Simulation summary

RPBE gives Al monovacancy diffusion within the plane of the Σ3(111)[1$\bar{1}$0] STGB in RuAl (CsCl prototype) (remark: not checked against measurements; not relaxed in its magnetic state) a segregation energy of the defect from the RuAl lattice interior (negative = trapped at the boundary) of -1.15 eV.